CsLaTe3O8 (P-1) by DFT (r2SCAN) => energy of formation -1.81 eV/atom
Ba3CaBi2O9 (P-3m1) by r2SCAN shifted to the HSE06 gap => theoretical onset above band gap 0.51 eV, onset of direct absorption at 10 per μm 2.85 eV, direct absorption at 589 nm 2.4 per μm, efficiency of an ideal solar cell 0.5 μm thick by direct absorption 17.8 %